According to r2SCAN meta-GGA, an O atom (bonded to 2 In and 2 Zn; 3.25 Å from the defect) at interstitial H (charge -1; as H on metal; nearest metals Ga at 1.6 Å, Zn at 1.7 Å, In at 2.9 Å, Zn at 3.0 Å and Zn at 3.5 Å) in amorphous InGaZnO4 (a-InGaZnO4) (remark: such values missed their lab check; a learned potential made the glass; usually not the lowest form at this charge; includes a lasting rearrangement of the glass; the sign means little, as η is near 1) has a ¹⁷O quadrupolar coupling constant C_Q of 1.73 MHz and an asymmetry parameter η of the electric field gradient tensor of 0.92.